NiPt₃S₄ (P4₂/m, no. 84) was studied in r²SCAN, where its ρ_calc equals 9.68 g/cm³, its energy relative to competing phases equals 18 meV per atom and its cohesive energy (E_coh) equals 4.70 eV atom⁻¹.
Tb₂Fe₃Al (P6₃/mmc, no. 194) was studied in r²SCAN, where its ρ_calc equals 8.13 g/cm³, its energy relative to competing phases equals 40 meV per atom and its density of states at the Fermi energy equals 0.68 per eV per atom.
Within r²SCAN+rVV10, mercury(II) bromide (HgBr₂) (R-3m, no. 166) is found to have a ρ_calc of 6.78 g/cm³, an energy relative to competing phases of 19 meV per atom and a cohesive energy (E_coh) of 1.76 eV atom⁻¹. In experiments on HgBr2 (Cmc21), the density is 6.05 g/cm³ (298 K) and the cohesive energy is 1.57 eV per atom (heats of formation).
Within r²SCAN, AgZn₂GaSe₄ (I-4, no. 82) is found to have a ρ_calc of 5.45 g/cm³ and a cohesive energy (E_coh) of 3.02 eV atom⁻¹.
Within r²SCAN, PaTcGe (Pnma, no. 62) is found to have a ρ_calc of 11.58 g/cm³, an energy relative to competing phases of 4 meV per atom, a cohesive energy (E_coh) of 6.08 eV atom⁻¹ and a density of states at the Fermi energy of 0.30 per eV per atom.
Within r²SCAN, Ca₃AsSe (P3m1, no. 156) is found to have a ρ_calc of 2.76 g/cm³, an energy relative to competing phases of 161 meV per atom, a cohesive energy (E_coh) of 3.80 eV atom⁻¹ and a density of states at the Fermi energy of 0.29 per eV per atom.
Within rev-vdW-DF2, Rb₄Na₂PdGe₂S₈ (P-1, no. 2) is found to have a ρ_calc of 3.23 g/cm³ and an energy relative to competing phases of 11 meV per atom.
Mo₄N₃H (P6₃/mmc, no. 194) was studied in GGA-PBEsol, where its ρ_calc equals 9.16 g/cm³, its energy relative to competing phases equals 122 meV per atom and its density of states at the Fermi energy equals 0.60 per eV per atom.
Within r²SCAN+U, alpha-gallia (R-3c, no. 167) is found to have a ρ_calc of 6.46 g/cm³. Experimentally, it has a density of 6.44 g/cm³ (alpha).
WMoO₆ (P-1, no. 2) was studied in r²SCAN, where its ρ_calc equals 5.84 g/cm³, its energy relative to competing phases equals 6 meV per atom and its cohesive energy (E_coh) equals 6.02 eV atom⁻¹.
Within r²SCAN+rVV10, KBeAlAs₂ (I-4m2, no. 119) is found to have a ρ_calc of 3.46 g/cm³, an energy relative to competing phases of -25 meV per atom and a cohesive energy (E_coh) of 3.54 eV atom⁻¹.
Within GGA-PBEsol, Pd₂CuGa (I4/mmm, no. 139) is found to have a ρ_calc of 10.66 g/cm³ and a density of states at the Fermi energy of 0.24 per eV per atom.
K₂FeO₃ (Pbcn, no. 60) was studied in r²SCAN+U, where its ρ_calc equals 3.28 g/cm³ and its energy relative to competing phases equals 13 meV per atom.
D022 HfAl3 (I4/mmm) was studied in r²SCAN, where its ρ_calc equals 6.33 g/cm³, its energy relative to competing phases equals 14 meV per atom, its cohesive energy (E_coh) equals 4.71 eV atom⁻¹ and its density of states at the Fermi energy equals 0.29 per eV per atom.
Si₂₆C₂₇P (F-43m, no. 216) was studied in r²SCAN, where its ρ_calc equals 3.25 g/cm³, its energy relative to competing phases equals 19 meV per atom, its cohesive energy (E_coh) equals 6.39 eV atom⁻¹ and its density of states at the Fermi energy equals 0.05 per eV per atom.
KNaMg₂F₆ (Fm-3m, no. 225) was studied in r²SCAN+rVV10, where its ρ_calc equals 3.10 g/cm³, its energy relative to competing phases equals 31 meV per atom and its cohesive energy (E_coh) equals 4.66 eV atom⁻¹.
CsRbTlAsTe₃ (P2₁3, no. 198) was studied in r²SCAN+rVV10, where its ρ_calc equals 5.11 g/cm³, its energy relative to competing phases equals 18 meV per atom and its cohesive energy (E_coh) equals 2.75 eV atom⁻¹.
Ba₄SbPO (I4mm, no. 107) was studied in r²SCAN+rVV10, where its ρ_calc equals 5.01 g/cm³ and its cohesive energy (E_coh) equals 4.35 eV atom⁻¹.
Heusler Ni₂ZnGe was studied in r²SCAN, where its ρ_calc equals 8.99 g/cm³, its energy relative to competing phases equals 49 meV per atom, its cohesive energy (E_coh) equals 3.87 eV atom⁻¹ and its density of states at the Fermi energy equals 0.44 per eV per atom.
sodium orthotantalate (Na₃TaO₄) (P2/c, no. 13) was studied in r²SCAN+rVV10, where its ρ_calc equals 5.49 g/cm³, its energy relative to competing phases equals -102 meV per atom and its cohesive energy (E_coh) equals 5.44 eV atom⁻¹.
InSn₂Te₂Se (Imm2, no. 44) was studied in r²SCAN, where its ρ_calc equals 6.24 g/cm³, its cohesive energy (E_coh) equals 2.98 eV atom⁻¹ and its density of states at the Fermi energy equals 0.342 per eV per atom.
Within r²SCAN+rVV10, Ca₂Cu (Pnma, no. 62) is found to have a ρ_calc of 2.64 g/cm³, an energy relative to competing phases of -5 meV per atom, a cohesive energy (E_coh) of 2.92 eV atom⁻¹ and a density of states at the Fermi energy of 0.70 per eV per atom.
Within r²SCAN, HfGeAs (P4/nmm) is found to have a ρ_calc of 9.78 g/cm³, an energy relative to competing phases of 54 meV per atom, a cohesive energy (E_coh) of 5.08 eV atom⁻¹ and a density of states at the Fermi energy of 0.31 per eV per atom.
PtHg₂ (P-3m1, no. 164) was studied in optB86b-vdW, where its ρ_calc equals 17.32 g/cm³, its energy relative to competing phases equals 200 meV per atom and its density of states at the Fermi energy equals 0.35 per eV per atom. When PtHg2 (PtHg2 type, tetragonal, P4/mmm) is measured, the density is 15.6 g/cm³ (calculated from lattice parameters).
Within GGA-PBEsol, BaTa₃S₇ (P-6, no. 174) is found to have a ρ_calc of 6.36 g/cm³, an energy relative to competing phases of 108 meV per atom and a density of states at the Fermi energy of 0.53 per eV per atom.
InGaTe2 (I4/mcm) was studied in HSE06+D3, where its ρ_calc equals 6.57 g/cm³ and its energy relative to competing phases equals 37 meV per atom.
Within r²SCAN, Ca₆HfO₈ (Fm-3m, no. 225) is found to have a ρ_calc of 4.20 g/cm³, an energy relative to competing phases of 12 meV per atom and a cohesive energy (E_coh) of 6.12 eV atom⁻¹.
K5MnZrNbO5F6 (P4) was studied in r²SCAN+U+rVV10, where its ρ_calc equals 3.62 g/cm³ and its energy relative to competing phases equals 18 meV per atom.
Ti6Ga2O (Fm-3m) was studied in r²SCAN, where its ρ_calc equals 5.55 g/cm³, its energy relative to competing phases equals 27 meV per atom and its cohesive energy (E_coh) equals 5.02 eV atom⁻¹.
Within HSE06+D3, Cs3PtGa2Sb3 (P-62m) is found to have a ρ_calc of 5.93 g/cm³ and an energy relative to competing phases of 181 meV per atom.
Within r²SCAN+rVV10, tungsten sulfoselenide (WSeS) (Pm, no. 6) is found to have a ρ_calc of 8.26 g/cm³, an energy relative to competing phases of 8 meV per atom and a cohesive energy (E_coh) of 5.46 eV atom⁻¹.
Within r²SCAN+U, Y₃VO₆ (R-3, no. 148) is found to have a ρ_calc of 5.05 g/cm³ and an energy relative to competing phases of 22 meV per atom.